compound & space group & system & method & result \\
\hline
Hf3NbC2N2 & R3m & - & r2SCAN+D3(BJ)+SOC & density of states N(E) averaged over approximately E_F ± 0.2 eV 0.271 states/eV per atom \\
Pd7In & #139 & uniaxial strain ε = -4.5% along [001] & r²SCAN & density of states N(E) averaged over approximately E_F ± 0.2 eV 1.195 states/eV per atom; stress along the uniaxial loading direction (positive for tension) -2.461 GPa \\
Ni2Cu2Al3 & I4mm & +2.4% biaxial strain in the (001) plane, other dimensions held & TM & density of states N(E) averaged over approximately E_F ± 0.2 eV 0.355 states/eV per atom \\
Hf2PdSi2 & #127 & - & GGA-PBEsol & density of states N(E) averaged over approximately E_F ± 0.2 eV 0.357 states/eV per atom \\
Hf4Co3Au & Pm & - & LDA & density of states N(E) averaged over approximately E_F ± 0.2 eV 0.712 states/eV per atom \\
LaNi2In & #194 & - & r²SCAN & density of states N(E) averaged over approximately E_F ± 0.2 eV 0.677 states/eV per atom; ΔE (vs. Pmma phase) 55.36 meV/atom \\
MnAu2Ag6 & P-1 & - & GGA-PBEsol & density of states N(E) averaged over approximately E_F ± 0.2 eV 0.350 states/eV per atom; spin polarization ratio near the Fermi energy -19.67 %; largest atomic spin magnetic moment 4.086 μ_B \\
ScCuO3 & #167 & - & WC & density of states N(E) averaged over approximately E_F ± 0.2 eV 0.258 states/eV per atom \\
NbMoCr2N2 & #99 & -1.5% equibiaxial strain in (001), other strain components zero & WC & density of states N(E) averaged over approximately E_F ± 0.2 eV 0.400 states/eV per atom \\
Pb4SSe2Te & #121 & in the Hg4SSe2Te lattice & optB88-vdW & density of states N(E) averaged over approximately E_F ± 0.2 eV 0.249 states/eV per atom \\
MoIr2Co & Cmcm & +1.5% biaxial strain in the (001) plane & GGA-PBEsol & density of states N(E) averaged over approximately E_F ± 0.2 eV 0.885 states/eV per atom; strain energy per atom 11.48 meV/atom; mean in-plane normal stress in the tension-positive convention 8.967 GPa \\
SrBaTiVO6 & #216 & in the SrBaZrVO6 lattice & GGA-PBEsol & density of states N(E) averaged over approximately E_F ± 0.2 eV 0.337 states/eV per atom; spin polarization ratio near the Fermi energy 61.74 %; largest atomic spin magnetic moment 0.774 μ_B \\